Simulation summary

Formula  System  Method  Remark  Result
the reaction NH3* + O* → NH2* + OH* on Ru(0001) precovered with 11.8 O per nm²  1.02 nm² cell  harmonic transition-state theory on r2SCAN+rVV10//rev-vdW-DF2  the same calculation in rev-vdW-DF2 missed its lab check on clean surfaces' barriers  log10(k$_f$/s⁻¹) at 200 °C, per site at unit coverages -6.5; log10(k$_f$/s⁻¹) at 300 °C, per site at unit coverages -3.1; log10(k$_f$/s⁻¹) at 400 °C, per site at unit coverages -0.8; log10 of the backward rate constant in site⁻¹ s⁻¹ at 300 °C and unit coverages 5.1
ring opening of adsorbed cyclo[C(CC)CHCHCHCH] to CHCHCHCHCCC* on Mo(110)  -  harmonic transition-state theory on optB88-vdW//rev-vdW-DF2  the same calculation in rev-vdW-DF2 missed its lab check on barriers  log10 k$_{fwd}$ (s⁻¹) at 200 °C 3.5; log10 k$_{fwd}$ (s⁻¹) at 300 °C 5.3; log10 k$_{fwd}$ (s⁻¹) at 400 °C 6.5; log10 of the reverse rate constant in s⁻¹ at 300 °C 3.7